DFT results

Na<sub>5</sub>NpO<sub>6</sub> in C2/m (biaxially strained by +1.5% in the (100) plane) was studied in DFT-HSE06, where its calculated energy gap equals 3.3 eV. Within DFT-HSE06, PbO2 in I41/amd (+2% biaxial strain in the (100) plane) (remark: doubtful) is found to have a calculated energy gap of 0.6 eV. Experiment gives unstrained PbO2 (β, P42/mnm) an optical gap of 1.7 eV. Co<sub>2</sub>Ni<sub>2</sub>Cu<sub>3</sub> in Imm2 (ε_[001] = -0.5%, uniaxial) was studied in DFT-HSE06, where its calculated energy gap equals 0.0 eV. MgAgAs-type TiPtGe was studied in MS2, where its calculated energy gap equals 1.1 eV. Fe<sub>4</sub>PdAl<sub>2</sub> in R-3m (under an applied pressure of 2 GPa) was studied in PBEsol+DMFT, where its calculated energy gap equals 0.0 eV. TiTa in Pmmn was studied in HISS+SOC, where its calculated energy gap equals 0.0 eV. Within N12-SX, Hf2V3N5 in P-6m2 (on the lattice of Nb2V3N5) is found to have a calculated energy gap of 0.0 eV. Within DFT-PBEsol, NaSrSbCl<sub>6</sub> in P312 is found to have a calculated energy gap of 3.3 eV. PdSn<sub>4</sub> in Ccce (biaxially strained by +3% in the (001) plane) was studied in WC, where its calculated energy gap equals 0.0 eV. Al<sub>2</sub>Ga<sub>2</sub>N<sub>3</sub>As in P3m1 was studied in LAK, where its calculated energy gap equals 0.0 eV. Within HISS, USiS in P4/nmm (biaxially strained by +1.6% in the (001) plane) is found to have a calculated energy gap of 0.0 eV. Within DFT-r2SCAN, MgHg<sub>2</sub>Pb<sub>2</sub>Se<sub>5</sub> in I-4m2 is found to have a calculated energy gap of 1.0 eV.